Crystal  Space group  Theory  Mean density of states in a window of roughly ±0.4 eV centred on E_F [states/eV per atom]
ZrNbRu2Si2  Pm  vdW-DF-C09  0.624